compound & space group & case & functional & calculated smallest direct gap [eV] \\
\hline
tetragonal RbLi2F3 & I4/mmm & - & r2SCAN+D3(BJ) & 8.566 \\
tetragonal InBN2 & P-4m2 & at 1.5 GPa & HSE06@PBE & 1.983 \\